Calculated properties

* (101)-oriented alpha-cristobalite SiO2 with 4.9 Q3 Si-OH surface sites per nm², band of the O-H stretch of weakly hydrogen-bonded OH bonded to Si (3 modes per cell) at the reacting site after the step O-SiMe3* + WF6 → O-WF5* + SiMe3F (earlier: SiMe3(NMe2) binds at O-H and loses NMe2 as HNMe2), A_cell = 1.6 nm²: rev-vdW-DF2 (remark: not checked against measurements; the product may have lower forms) infrared intensity (per cell, field normal to the surface) 64 km/mol